PBEsol run on Ru at the coincidence interface of Ir(111) with bcc Ta(110), 1 solute per 0.77 nm², 6:5 surface unit cell match, twist angle 19.5°, Ta strain 0.8% and -1.3% (remark: the same calculation in r2SCAN missed its lab check; an idealized interface, with no sites tried inside the Ta; the conductor would break within itself first) finished: Rice-Wang ΔW_sep per solute, solute retained on the cleaved Ir surface (< 0 embrittling) = -0.12 eV